Crystal & Space group & System & Functional & Remark & Result \\
\hline
MgO & Fm-3m & Y on Mg's site, charge +1 & PBEsol & - & isotropic on-site force constant of Y 22.7 eV/Å² \\
amorphous InGaZnO$_{4}$ & - & O atom (bonded to 2 In and 2 Zn; 3.53 Å from the defect) at interstitial H (charge +1; as a hydroxyl; nearest metals In at 2.6 Å, Ga at 2.7 Å, Zn at 2.7 Å, Zn at 2.8 Å and Ga at 3.0 Å) & r2SCAN & not checked against measurements; a learned potential made the glass; without the cell's charged background, about 0.2 eV higher per unit of positive charge; with the core hole its sign may differ & initial-state oxygen 1s core-electron binding energy minus its mean value in the film without defects 0.20 eV; initial-state ΔBE(O 1s) vs. the same atom without the defect 0.12 eV \\
HfCl$_{4}$ on free-standing single-layer h-BN & - & non-dissociative adsorption, θ = 0.74 nm⁻² & RPA@PBEsol//r2SCAN+rVV10 & not checked against measurements & adsorption energy (negative if bound) -0.34 eV \\
an O vacancy near the interface of amorphous HfO2 on amorphous InGaZn4O7 & - & 0.2 Å into the amorphous HfO2 from interface 1, at a site bonded to 2 Hf + 1 Zn & HSE06 & one site in one model & net spin magnetic moment in charge state +1 1 μB; minimum cross-vacancy Hf-Zn distance, q = +1 3.46 Å; Hirshfeld spin population of the most spin-polarized atom, Zn, charge state +1 0.29 μB \\
amorphous multicomponent oxide with In, Ga and Zn cations in a mole ratio of 5:1:3 & - & O atom (bonded to 2 In and 2 Zn at 1.91 to 2.34 Å), non-defective cell, melt-quench realization 4 & LAK on r2SCAN geometries & such values missed their lab check; a learned potential made the glass & oxygen-17 quadrupolar coupling C_Q 3.69 MHz \\
amorphous multicomponent oxide with In, Ga and Zn cations in a mole ratio of 3:1:2 & - & O atom (bonded to 3 In and 1 Zn at 1.98 to 2.23 Å), non-defective cell, melt-quench realization 1 & HSE06 on r2SCAN geometries & such values missed their lab check; a learned potential made the glass & oxygen-17 quadrupolar coupling C_Q 2.25 MHz \\
the reaction Al(C2H5)3F* + TaF4* → Al(C2H5)2F* + Ta(C2H5)F4* on Al-terminated Al3Ta(110) & - & - & harmonic transition-state theory on RPBE//rev-vdW-DF2 & the saddle is only one stage's, and another may be higher; DFT didn't follow the whole path & log10(k$_{f}$/s⁻¹) at 200 °C, per site at unit coverages 3.2; log10(k$_{f}$/s⁻¹) at 300 °C, per site at unit coverages 4.8; log10(k$_{f}$/s⁻¹) at 400 °C, per site at unit coverages 5.9; log10 of the reverse rate constant in s⁻¹ at 300 °C, per site at unit coverages 7.5 \\
(21-30)-oriented 180° domain wall in BeO with the wurtzite structure & - & IDB* inversion domain boundary, kinks every 2½ unit cells, wall step by motion of these kinks, biaxial strain of -4% normal to the c axis & HSE06 on r2SCAN+rVV10 geometries & not checked against measurements; small changes of the gap are unreliable & calculated electronic band gap (of a single domain, on the supercell's k-mesh) 10.14 eV; calculated electronic band gap (with the walls, on the supercell's k-mesh) 10.20 eV; VBM shift relative to a single domain -0.04 eV; ΔE$_{CBM}$ (vs. single domain) 0.02 eV \\
amorphous In-Zn-O with In:Zn = 1:2 & - & In atom (with a share of the trapped electrons; neighbours O at 2.13, 2.14, 2.25 and 2.31 Å; nearest metal In at 3.00 Å; 4.82 Å from the defect) at an O vacancy holding one H (charge -1; as H on metal; the missing O was bonded to 2 In and 2 Zn; nearest metals Zn at 1.9 Å, Zn at 2.0 Å, In at 2.2 Å, In at 2.4 Å and Zn at 3.3 Å) & r2SCAN & not checked against measurements; a learned potential made the glass; it may ionize in a larger cell; metals trap two of the electrons, and in HSE06 such forms are almost never as stable as charge +1; without the cell's charged background, about 0.2 eV higher per unit of positive charge; with the core hole its sign may differ & initial-state indium 1s core-electron binding energy minus its mean value in the film without defects 0.22 eV; initial-state ΔBE(In 1s) vs. the same atom without the defect 0.06 eV \\
reactant complex of the gas-phase ligand exchange TiCpCl3 + BH3 → TiHCpCl2 + BH2Cl & - & calculated as a singlet & PBE0-D3(BJ)//ωB97X-D3(BJ) & not checked against measurements & 298 K enthalpy referenced to the isolated reactants -33.4 kJ/mol \\
TiBr4 + (CH3)2NNH2 → Ti(CH3N(CH3)NH)Br3 + HBr (protonolysis, gas phase) & - & - & transition-state theory with Eckart tunneling on r2SCAN-D4//ωB97X-D3(BJ) & the same calculation in ωB97M-V missed its lab check on rates & base-10 logarithm of the limiting high-pressure rate constant k$_{∞}$ in cm³ molecule⁻¹ s⁻¹ at 100 °C -15.4; base-10 logarithm of the limiting high-pressure rate constant k$_{∞}$ in cm³ molecule⁻¹ s⁻¹ at 200 °C -15.4; base-10 logarithm of the limiting high-pressure rate constant k$_{∞}$ in cm³ molecule⁻¹ s⁻¹ at 300 °C -15.3; base-10 logarithm of the limiting high-pressure rate constant k$_{∞}$ in cm³ molecule⁻¹ s⁻¹ at 400 °C -15.3 \\
Ti adatom on freestanding O-doped divacancy graphene with 4 O atoms substituted at the vacancy edge & - & - & rev-vdW-DF2 on r2SCAN+rVV10 geometries & the same calculation in r2SCAN+rVV10 missed its lab check & energy at the top of the pass-through barrier, relative to the atom far from the sheet -1.98 eV; ΔE$_{TS}$ for passing through the sheet (ref. adatom on pristine sheet) -0.21 eV \\
one added water molecule (whole or as two hydroxyls) in amorphous Ga-Zn oxide (Ga:Zn = 2:1) & - & charge 0, as a whole molecule, with O bonded to Zn at 2.14 Å & r2SCAN & a learned potential made the glass & maximum harmonic wavenumber ν̃_max of the defect atoms, host held fixed 3558 cm^-1; Bader charge q$_{Bader}$ of that O -1.27 e \\
reaction Ti(CH3CH(CH3)O)4(NH2)* → Ti(CH3CH(CH3)O)4(NH)* + H* on N/Ti-terminated TiN(100) & - & - & r2SCAN+rVV10//rev-vdW-DF2 & this method puts whole depositions too far uphill & reaction energy relative to isolated adsorbed species, without coadsorbate interactions 0.84 eV \\
silicon (100)-(2×1) surface in which every dimer carries one OH group and one hydrogen atom (OH always on the same side of the row) & - & reaction OH* + aniline → NHPh* + H2O, simulation cell cross-section 1.18 nm² & HSE06-D3(BJ)//r2SCAN+rVV10 & r2SCAN+rVV10 missed its lab check on barriers & reaction barrier from the adsorbed state 1.60 eV; transition-state level, with the zero of energy at the separated reactants 0.76 eV \\
CCHC(C)O* dissociation into CHC* and CCO* on Ru(10-11) & - & - & harmonic transition-state theory on RPBE//rev-vdW-DF2 & - & log10(k$_{f}$/s⁻¹) at 200 °C 5.4; log10(k$_{f}$/s⁻¹) at 300 °C 6.9; log10(k$_{f}$/s⁻¹) at 400 °C 7.9; log10 of the reverse rate constant in s⁻¹ at 300 °C, per site at unit coverages 2.0 \\
dissociative (e,2e) reaction of gas-phase SiOCl leading to neutral SiO and the Cl⁺ ion & - & - & B2GP-PLYP-D3(BJ)//ωB97X-D3(BJ) & not checked against measurements & thermochemical threshold at 0 K 14.71 eV \\
gas-phase protolysis Pt(MeCp)(CH3)3 + HI → Pt(MeCp)(CH3)2I + CH4 & - & - & transition-state theory with Eckart tunneling on PW6B95-D3(BJ)//ωB97X-D3(BJ) & the same calculation in ωB97M-V missed its lab check on rates & base-10 logarithm of the limiting high-pressure rate constant k$_{∞}$ in cm³ molecule⁻¹ s⁻¹ at 100 °C -25.8; base-10 logarithm of the limiting high-pressure rate constant k$_{∞}$ in cm³ molecule⁻¹ s⁻¹ at 200 °C -23.4; base-10 logarithm of the limiting high-pressure rate constant k$_{∞}$ in cm³ molecule⁻¹ s⁻¹ at 300 °C -21.8; base-10 logarithm of the limiting high-pressure rate constant k$_{∞}$ in cm³ molecule⁻¹ s⁻¹ at 400 °C -20.6 \\
bixbyite In$_{2}$O$_{3}$ & Ia-3, No. 206 & $\mathrm{C_{O}}$–$\mathrm{C_{O}}$, charge +4, C1 symmetry, local vibrational mode: the 3rd highest of 6 found about its light atoms & PBEsol at r2SCAN's lattice & its lab check passed, but had no case like this; further local modes may be missing & wave number within the harmonic approximation 974 cm^-1 \\
MoO$_{2}$(NH$_{2}$)Cl$_{2}$(ad) → MoO$_{2}$(NH)Cl$_{2}$(ad) + H(ad) on β-Mo$_{2}$N(001) (Mo/N-terminated) & - & - & harmonic transition-state theory on r2SCAN+rVV10//rev-vdW-DF2 & the same calculation in rev-vdW-DF2 missed its lab check on barriers & log10(k$_{f}$/s⁻¹) at 200 °C -3.6; log10(k$_{f}$/s⁻¹) at 300 °C -0.6; log10(k$_{f}$/s⁻¹) at 400 °C 1.5; log10 of the reverse rate constant in s⁻¹ at 300 °C, per site at unit coverages 2.2 \\
4H-SiC & - & $\mathrm{H_{i}}$–$\mathrm{v_{Si}}$, 4H polytype, charge -3, Cs symmetry, local vibrational mode: the 2nd highest of 3 found about its light atoms, a bend or wag of H across its bond to C & r2SCAN & further local modes may be missing & Δν$_{harm}$ (¹²C→¹³C, one C at 1.10 Å from defect H) -8.1 cm^-1 \\
amorphous Ga2O3 & - & Ga atom (bonded to 5 O; 2.60 Å from the defect) at interstitial H (charge +1; as a hydroxyl; nearest metals Ga at 2.4 Å, Ga at 2.6 Å, Ga at 2.6 Å, Ga at 3.1 Å and Ga at 3.4 Å) & r2SCAN & not checked against measurements; a learned potential made the glass; includes a lasting rearrangement of the glass; without the cell's charged background, about 0.2 eV higher per unit of positive charge; with the core hole its sign may differ & initial-state gallium 1s core-electron binding energy minus its mean value in the film without defects 0.38 eV; initial-state ΔBE(Ga 1s) vs. the same atom without the defect 0.30 eV \\
H interstitial in amorphous In-Zn-O (In:Zn = 1:1) & - & - & HISS & a learned potential made the glass; not checked against measurements; some of its traps are shallow in r2SCAN, and may ionise in a larger cell & site-to-site standard deviation of the +1/-1 thermodynamic transition level 0.27 eV; standard deviation of the (+1/-1) charge transition level over sites, after any downhill hop in each charge state 0.26 eV; standard deviation across defect sites of the +1/-1 thermodynamic transition level (non-hydride configurations excluded at charge -1) 0.25 eV \\
the gas-phase reaction Al(N(CH3)2)3 → AlH(N(CH3)2)2 + CH3NCH2 & - & - & r2SCAN-D4//PBE0-D3(BJ) & the same calculation in ωB97M-V missed its lab check on main-group barriers; the saddle lies below the separated products & Eyring activation enthalpy at 298 K (single step) 165.6 kJ/mol \\